Calculated properties

According to rev-vdW-DF2//r2SCAN+rVV10, the reaction Hf(NMe2)4 → Hf(NMe2)3* + NMe2* (Hf(NMe2)4 = tetrakis(dimethylamido)hafnium) at a full inhibitor layer of butanethiol (bound by BuSH → C4H9S* + H*; 0.8 per nm²) on bare noncrystalline HfO2 (1.19 nm² cell) (remark: not checked against measurements; one patch of a glass that a learned potential made) has a reaction energy to the adsorbed products, relative to the separated reactants of -1.88 eV.
At the optB88-vdW//r2SCAN+rVV10 level, the reaction AlH3(NMe3) → AlH3* + NMe3 (AlH3(NMe3) = trihydrido(trimethylamine)aluminium) at a full inhibitor layer of (dimethylamino)trimethylsilane (bound by SiMe3(NMe2) + H* → SiC3H9* + C2H7N; 0.7 per nm²) on methylated amorphous SiO2 with 2.8 Si-CH3/nm² and 1.4 OH/nm² (model of SiOCH) (1.45 nm² cell) (remark: not checked against measurements; one patch of a glass that a learned potential made; the slab may have a lower form) shows a reaction energy to the adsorbed products, relative to the separated reactants of 0.02 eV and a ΔEr for non-interacting reactants going to non-interacting products of 0.53 eV.
At the r2SCAN+rVV10 level, the reaction [C6H6N]* + Mo(MeCp)(CO)2(NO) → [C6H6N]Mo(MeCp)(CO)(NO)* + CO (Mo(MeCp)(CO)2(NO) = dicarbonyl(methylcyclopentadienyl)(nitrosyl)molybdenum) at a full inhibitor layer of aniline (bound by aniline → C6H6N* + ½ H2; 4.5 per nm²), less one molecule per cell, on clean TiN (100) facet (1.78 nm² cell) (remark: not checked against measurements) shows a reaction energy to the adsorbed products, relative to the separated reactants of 0.70 eV and a ΔEr for non-interacting reactants going to non-interacting products of 0.97 eV.
At the optB88-vdW//r2SCAN+rVV10 level, the reaction MoO2Br2 → MoO2Br* + Br* at a full inhibitor layer of (dimethylamino)trimethylsilane (bound by SiMe3(NMe2) → SiC5H14N* + ½ H2; 2.0 per nm²) on bare W(110) (1.48 nm² cell) (remark: not checked against measurements) shows a reaction energy to the adsorbed products, relative to the separated reactants of -3.71 eV.
At the r2SCAN+rVV10 level, the reaction N-H* + RuO4 → N-RuO3(OH)* on β-Si3N4(0001) covered with Cl (6.0 nm⁻²) and NH (6.0 nm⁻²) (1.50 nm² cell) (remark: not checked against measurements) shows a reaction energy to the adsorbed products, relative to the separated reactants of 2.63 eV.
According to r2SCAN+rVV10, the reaction Cl* + MoOCl4 → MoOCl5* (bound by one of its O in the place of that Cl) on Si(100)-(2×1):Cl with one Cl per dimer atom (1.18 nm² cell) (remark: not checked against measurements) has a reaction energy to the adsorbed products, relative to the separated reactants of -0.05 eV.
At the optB88-vdW//r2SCAN+rVV10 level, the reaction Co(CO)3(NO) → Co(CO)2(NO)* + CO* at a full inhibitor layer of butanethiol (bound by BuSH → C4H9S* + ½ H2; 6.1 per nm²), less one molecule per cell, on Cu(111) (clean surface) (1.48 nm² cell) (remark: not checked against measurements; the inhibitors move aside, over an unknown barrier) shows a reaction energy to the adsorbed products, relative to the separated reactants of 0.74 eV.
According to HSE06-D3(BJ)//r2SCAN+rVV10, the reaction O-H* + Ru(tmm)(CO)3 → O-Ru(CO)3(tmm·H)* (Ru(tmm)(CO)3 = tricarbonyl(trimethylenemethane)ruthenium) at a full inhibitor layer of ethanol (bound by EtOH + OH* → C2H5O* + H2O; 3.4 per nm²) on amorphous MoO3 with 4.1 OH per nm² (a model of molybdenum's native oxide) (1.46 nm² cell) (remark: not checked against measurements; one patch of a glass that a learned potential made) has a reaction energy to the adsorbed products, relative to the separated reactants of -1.05 eV.
At the rev-vdW-DF2//r2SCAN+rVV10 level, the reaction Ru(tmm)(CO)3 → Ru(tmm)(CO)2* + CO (Ru(tmm)(CO)3 = tricarbonyl(trimethylenemethane)ruthenium) at a full inhibitor layer of aniline (bound by aniline → C6H6N* + H*; 2.7 per nm²) on bare noncrystalline Al2O3 (1.11 nm² cell) (remark: not checked against measurements; one patch of a glass that a learned potential made) shows a reaction energy to the adsorbed products, relative to the separated reactants of 1.84 eV and a ΔEr for non-interacting reactants going to non-interacting products of 1.57 eV.
According to rev-vdW-DF2//r2SCAN+rVV10, the reaction SiH2(NEt2)2 → C8H21N2Si* + H* (by C-H scission; SiH2(NEt2)2 = bis(diethylamino)silane) at a full inhibitor layer of butanethiol (bound by BuSH → C4H9S* + ½ H2; 5.7 per nm²), less one molecule per cell, on Ru(0001) (clean surface) (1.57 nm² cell) (remark: not checked against measurements) has a reaction energy to the adsorbed products, relative to the separated reactants of 0.34 eV.
At the rev-vdW-DF2//r2SCAN+rVV10 level, the reaction MoO2Cl2 → MoOCl2* + O* at a full inhibitor layer of butanethiol (bound by BuSH → C4H9S* + ½ H2; 5.0 per nm²), less one molecule per cell, on Mo(110), with half a layer of O in threefold hollows (2×1) (1.82 nm² cell) (remark: not checked against measurements; the inhibitors move aside, over an unknown barrier; the reference layer relaxed to a lower form) shows a reaction energy to the adsorbed products, relative to the separated reactants of -1.22 eV.